Calculated properties

tetragonal ZrO2, Cl substituting for O by r2SCAN → nearest-neighbour Cl–Zr distance, charge state -1 2.39 angstrom, Cl dopant offset from the lattice site at q = -1 0.33 angstrom